Computed values

crystal  system  method  remark  result
clean copper (111) surface  HfCl4 adsorbed on a full inhibitor layer of pyrrole (bound by pyrrole → C4H4N* + ½ H2; 4.0 per nm²), 1.48 nm² cell, gas at 10 Pa  transition-state theory on r2SCAN+rVV10  not checked against measurements; the inhibitors move aside, over an unknown barrier; with estimated vibrations  log10 of the equilibrium fractional coverage of the molecular (non-dissociated) precursor state at 250 °C, ignoring its reactions -1.7
clean molybdenum (110) surface  Mo(CO)6 adsorbed on a full inhibitor layer of 1-hexyne (bound by BuCCH → C6H9* + ½ H2; 5.9 per nm²), less one molecule per cell,, 1.54 nm² cell, gas at 10 Pa  transition-state theory on optB88-vdW//r2SCAN+rVV10  not checked against measurements; with estimated vibrations  log10 of the equilibrium fractional coverage of the molecular (non-dissociated) precursor state at 250 °C, ignoring its reactions -7.5
amorphous HfO2 with 6.7 OH per nm²  tetrakis(ethylmethylamido)hafnium adsorbed on a full inhibitor layer of aniline (bound by aniline + OH* → C6H6N* + H2O; 4.2 per nm²), 1.19 nm² cell, gas at 10 Pa  transition-state theory on ωB97M-V//r2SCAN+rVV10  not checked against measurements; crowded by its periodic images; one patch of a glass that a learned potential made; with estimated vibrations  log10 of the equilibrium fractional coverage of the molecular (non-dissociated) precursor state at 250 °C, ignoring its reactions -8.2
amorphous Al<sub>2</sub>O<sub>3</sub> surface with an OH density of 7.2 nm⁻²  MoO2Cl2 adsorbed on a full inhibitor layer of 1,2-ethanedithiol (bound by ethanedithiol + OH* → C2H5S2* + H2O; 2.7 per nm²), less one molecule per cell,, 1.11 nm² cell, gas at 10 Pa  transition-state theory on ωB97M-V//r2SCAN+rVV10  not checked against measurements; one patch of a glass that a learned potential made; the slab has a lower form; with estimated vibrations  log10 of the equilibrium fractional coverage of the molecular (non-dissociated) precursor state at 400 °C, ignoring its reactions -4.1